- GeBi2Se2Te2, sheet: DFT (r2SCAN) (remark: doubtful) electron affinity 4.98 eV
- rhombohedral SnPb4Se5 [No. 166]: DFT (PBE) energy of formation -0.54 eV per atom
- Pt2Ge [P63/mmc], at 1.5 GPa: revPBE calculated band gap 0.00 eV
- tetragonal GeWO5 [No. 107], at p = 8 GPa: MACE-MPA-0 (machine-learned potential) volume 15.7 Å³ per atom
- Cu3HgC [Pm-3m]: DFT (PBE) volume 12.9 Å³ per atom
- orthorhombic TaTi2HfSi4 [No. 47], at p = 8 GPa: LAK density of states within about 0.2 eV of the Fermi level 0.497 states/eV per atom
- rhombohedral GaScO3 [No. 161], with the lattice vectors of ScInO3: DFT (PBE) mean distance to the nearest neighbour 1.916 Å, mean distance from the Ga site to its 6 nearest neighbours 2.366 Å
- rhombohedral ZnMgSe2 [No. 160]: DFT (PBEsol) lowest optical phonon at the zone centre (negative if imaginary) 50.70 cm⁻¹